DFT-r2SCAN gives BiF6KRb (P-31c, #163) a mean atomic volume of 22 Å3/atom.

DFT-r2SCAN gives CrMn4Ti5 (P4/mmm, #123) a mean atomic volume of 14 Å3/atom.